Simulation summary

1. Zr$_4$CdSnC$_2$ in P$\bar{6}$m2: TPSS density of states within about 0.2 eV of the Fermi level 0.466 states/eV per atom
2. Ni$_4$GeSi$_3$ in R3, -0.5% biaxial strain in the (0001) plane: LDA density of states within about 0.2 eV of the Fermi level 0.326 states/eV per atom, energy relative to the unstrained cell 0.472 meV/atom, mean in-plane stress, positive in tension -1.350 GPa
3. ordered W0.5Mo0.5PCl in #187: rSCAN density of states within about 0.2 eV of the Fermi level 0.633 states/eV per atom
4. anti-NiAs-type niobium mononitride, +1.6% uniaxial strain along [1-100], other dimensions held: PBEsol density of states within about 0.2 eV of the Fermi level 0.318 states/eV per atom, mean Fermi velocity 4.089 10⁵ m/s, energy relative to the unstrained cell 3.699 meV/atom, uniaxial stress, positive in tension 7.439 GPa